According to r2SCAN, a substitutional bromine atom in diamond-cubic Ge in Fd3̄m, No. 227 (q = +1) (remark: rough, as its electronic state depends on the k-points; rough, as an atom is too loosely held to be harmonic) has a radial force constant of the shortest Br–Ge pair of 0.8 eV/Å² and a Br–Ge stretching force constant for the 2nd to 4th nearest Ge atoms of 0.5 eV/Å².